First-principles data

Calculations on the gas-phase dissociative electron attachment e⁻ + AlCl2(NHMe) → AlCl(NHMe)⁻ + Cl with B2GP-PLYP-D3(BJ)//ωB97X-D3(BJ) (remark: not checked against measurements) yield a thermochemical threshold at 0 K of 3.41 eV. Calculations on the gas-phase ion-pair formation e⁻ + RhCp(CO)(OH2) → RhCp(OH2)⁻ (as loosely held pieces) + CO⁺ + e⁻ with B2GP-PLYP-D3(BJ)//ωB97X-D3(BJ) (remark: not checked against measurements) yield a thermochemical threshold at 0 K of 16.10 eV. Calculations on the gas-phase ion-pair formation e⁻ + Si(OH)2(OMe)2 → Si(OH)(OMe)2⁺ + OH⁻ + e⁻ with PBE0-D3(BJ)//ωB97X-D3(BJ) (remark: not checked against measurements) yield a thermochemical threshold at 0 K of 10.42 eV. Calculations on the gas-phase ion-pair formation e⁻ + ZrCl(NMe2)2 → Zr(NMe2)2⁺ + Cl⁻ + e⁻ with ωB97M-V//ωB97X-D3(BJ) (remark: not checked against measurements) yield a thermochemical threshold at 0 K of 7.35 eV. Calculations on the gas-phase DEA reaction MoH₄ + e⁻ → MoH₃⁻ + H with r²SCAN-D4//ωB97X-D3(BJ) (remark: not checked against measurements) yield a thermochemical threshold at 0 K of 1.42 eV. Calculations on the electron-induced heterolysis MoF(OH) → MoF⁺ + OH⁻ in the gas phase with CCSD(T)//ωB97X-D3(BJ) (remark: not checked against measurements) yield a thermochemical threshold at 0 K of 10.46 eV. With ωB97M-V//ωB97X-D3(BJ), we obtain for the gas-phase ion-pair formation e⁻ + PhNHMe → Ph⁻ + NHMe⁺ (rearranged) + e⁻ (parent molecule: N-methylaniline) (remark: not checked against measurements) a thermochemical threshold at 0 K of 9.12 eV. Calculations on Br⁻ formation from gaseous NHBr₂ by electron-induced ion-pair dissociation, leaving NHBr⁺ with ωB97M-V//ωB97X-D3(BJ) (remark: not checked against measurements; a ground state's spin is unsure) yield a thermochemical threshold at 0 K of 8.51 eV.